With the study of adsorption in HSE06 (starting from r2SCAN's structures), we obtain for a (10-10)-oriented surface of InNZr2 [P63/mmc, no. 194] a hybrid-DFT (HSE06) adsorption energy for *O of -1.819 eV.